Calculated properties

1. RbTaCl6 (space group R-3m): HSEsol theoretical minimum direct band gap 4.009 eV
2. ordered Ta1.5Nb0.5O5 (space group P1, #1), -1.5% uniaxial strain along [100]: evGW0@r²SCAN theoretical minimum direct band gap 4.854 eV
3. CsScZnF6 (space group P312, #149): PBEsol+U theoretical minimum direct band gap 6.285 eV
4. La6SiC2I6 (space group C2/m), on the lattice of Y6SiC2I6: HSE06+D3(BJ) theoretical minimum direct band gap 0.440 eV
5. Ag6AsPO8 (space group R3, #146), -4.5% biaxial strain in the (10-10) plane, other dimensions held: LC-ωPBE theoretical minimum direct band gap 7.243 eV
6. Ga4AlBAs6 (space group P3m1), on the lattice of Ga4AlBP6: HSE theoretical minimum direct band gap 0.981 eV
7. ordered Mg0.5Cd0.5Te (space group Amm2, #38), +2% uniaxial strain along [010]: r²SCAN theoretical minimum direct band gap 1.816 eV
8. ordered Hf0.8Zr0.2S2 (space group C2/m, #12), +1.5% shear strain between [010] and [001]: rev-vdW-DF2 theoretical minimum direct band gap 0.896 eV